According to PBEsol, an isolated Sn adatom at the B-type step (triangular microfacet) on Pt(111) (remark: the same calculation in r2SCAN+rVV10 missed its lab check on barriers) has an Ed on the upper terrace (hop mechanism) of 0.208 eV, a diffusion barrier for hopping along the lower step edge of 0.403 eV, a step-edge crossing barrier for a downward hop, referenced to the adatom at the upper edge of 0.431 eV, an excess energy of the hop-down transition state over the terrace-hop transition state of 0.319 eV, a step-descent barrier by exchange, from the upper step edge of 0.766 eV and a ΔEES for the exchange mechanism, ETS(descent) − ETS(terrace) of 0.654 eV.
At the r2SCAN level, a Ga atom (bonded to 5 O; to 4 O without the defect; 3.44 Å from the defect) at interstitial H (charge -1; as H on metal; nearest metals Ga at 1.5 Å, Ga at 2.5 Å, Ga at 2.8 Å, Ga at 3.0 Å and Ga at 3.2 Å) in am-Ga2O3 (remark: such values missed their lab check; a learned potential made the glass; usually not the lowest form at this charge; includes a lasting rearrangement of the glass) shows a gallium-71 quadrupolar coupling C_Q of 17.5 MHz and an electric field gradient asymmetry parameter of 0.65.
According to RPBE//r2SCAN+rVV10, the reaction O-H* + InCl3 → O-InCl2* + HCl (first ligand exchange) on wurtzite-type ZnO(0001) with a hydroxyl coverage of 5.6 bridging OH per nm² (1.08 nm² cell) (remark: not checked against measurements; the polar slab has an unscreened field) has a ΔE_rxn (separated reactants → separated products) of -0.24 eV, a reaction energy ΔE from non-interacting reactants to adsorbed products, desorption not included of -0.23 eV and a desorption energy E_des of the gaseous product of -0.01 eV.
According to HSE06 on r2SCAN geometries, a Ga atom (bonded to 5 O; 3.91 Å from the defect) at an O vacancy holding one H (charge +1; as H on metal; the missing O was bonded to 2 Ga and 2 Zn; nearest metals Ga at 1.7 Å, Ga at 2.2 Å, Zn at 2.5 Å, Zn at 2.5 Å and Zn at 2.9 Å) in Ga-Zn-O in the amorphous phase (Ga:Zn at. ratio 2:1) (remark: such values missed their lab check; a learned potential made the glass) has a gallium-71 quadrupolar coupling C_Q of 29.2 MHz.
At the rev-vdW-DF2//r2SCAN+rVV10 level, the reaction O-H* + O-Hf(OH)3* → (O)2Hf(OH)2* + H2O (condensation; following O-H* + HfCl4 → O-HfCl3* + HCl and then O-HfCl3* + H2O → O-HfCl2(OH)* + HCl and then O-HfCl2(OH)* + H2O → O-HfCl(OH)2* + HCl and then O-HfCl(OH)2* + H2O → O-Hf(OH)3* + HCl; the grafted Hf is bonded to one O and two OH of the surface) on hydroxylated (0001) surface of α-Al2O3 with a bridging OH density of 15.3 nm⁻² (1.37 nm² cell) (remark: not checked against measurements) shows an E_rxn to the isolated products, best site sampled of 1.04 eV.
At the r2SCAN level, a Ga atom (bonded to 5 O at 1.83 to 2.13 Å) in In-Ga-O in the amorphous phase (In:Ga at. ratio 1:1) (defect-free, quenched sample 6) (remark: such values missed their lab check; a learned potential made the glass) shows a gallium-71 quadrupolar coupling C_Q of -13.2 MHz and an electric field gradient asymmetry parameter of 0.85.
According to r2SCAN, an O atom (bonded to 3 Ga; 3.07 Å from the defect) at an O vacancy (charge +2; the missing O was bonded to 2 Ga and 1 Zn; nearest metals Ga at 1.6 Å, Ga at 2.4 Å, Zn at 2.8 Å, Ga at 3.4 Å and Ga at 3.6 Å) in Ga-Zn-O in the amorphous phase (Ga:Zn at. ratio 5:1) (remark: such values missed their lab check; a learned potential made the glass) has a ¹⁷O quadrupolar coupling constant C_Q of 4.44 MHz and an electric field gradient asymmetry parameter of 0.27.
At the TASK level, a Ga vacancy near the interface of SiO2 on the polar faces of GaN (0.6 Å into the GaN from interface 1, the Ga face, (0001), of GaN against SiO2, at a site bonded to 3 N + 1 O) (remark: one site in one model; a metastable level in HSE06; a nearby site is lower; a lower state of another sort isn't counted; includes a wider rearrangement of the stack; the same calculation in HSE06 missed its lab check) shows a Fermi level position above the GaN VBM where the stable charge state changes between -1 and -2 of 1.46 eV.
According to r2SCAN+rVV10, the Nb(110) surface carrying 6.5 adsorbed hydrogen atoms per nm², with no termination before adsorption (0.92 nm² cell) has a mean net atomic charge (Bader) of added H with 3 Nb neighbours of -0.61 e and a mean length of the H-Nb bonds formed by added H with Nb coordination number 3 of 2.035 Å.
According to rev-vdW-DF2, cyclo[CH(SiH3)CHCHCHCH] on the Mo/Si-terminated tetragonal MoSi2(110) surface (remark: this method missed its lab check on binding energies; some starts fell apart, so it may be short-lived) has an adsorption free energy in the harmonic approximation at 200 °C and 10 Pa of -0.99 eV, an adsorption free energy in the harmonic approximation at 300 °C and 10 Pa of -0.67 eV and an adsorption free energy in the harmonic approximation at 400 °C and 10 Pa of -0.36 eV.
At the r2SCAN level, an O atom (bonded to 4 In; 2.60 Å from the defect) at an O vacancy holding two H (charge +2; as one H on metal and a hydroxyl; the missing O was bonded to 4 In; nearest metals In at 2.1 Å, In at 2.1 Å, In at 2.4 Å, In at 2.6 Å and In at 3.5 Å) in am-In2O3 (remark: such values missed their lab check; a learned potential made the glass) shows a ¹⁷O quadrupolar coupling constant C_Q of 2.23 MHz and an electric field gradient asymmetry parameter of 0.44.
According to r2SCAN with HSE06 band edges, interstitial Pd in alpha-quartz germanium dioxide (in the growth that favours it most, with chemical potentials relative to the elements of 0 eV for Pd) (remark: a lower state may be missing; not checked against measurements) has an E_f(q = +1, EF = E_VBM) of -1.00 eV, an E_f(q = 0, EF = E_VBM) of 2.81 eV, an E_f(q = -1, EF = E_VBM) of 7.85 eV, an E_f(q = -2, EF = E_VBM) of 13.09 eV and a formation energy (EF = Eg/2) of 1.74 eV.